Simulation summary

Compound & Symmetry & System & Functional & Remark & Result \\
\hline
sekaninaite (Fe$_2$Al$_4$Si$_5$O$_{18}$) & - & - & r2SCAN+U & has imaginary modes; without LO-TO splitting & top zone-centre optical mode 1187 cm-1 \\
orthorhombic lead sulfate & Pnma & p-type carriers & r2SCAN + SOC & - & Seebeck coefficient (1e+18 cm⁻³ doping, 300 K) 708 μV K⁻¹; Seebeck coefficient (1e+19 cm⁻³ doping, 300 K) 510 μV K⁻¹; Seebeck coefficient (1e+20 cm⁻³ doping, 300 K) 314 μV K⁻¹; Seebeck coefficient (1e+21 cm⁻³ doping, 300 K) 134 μV K⁻¹ \\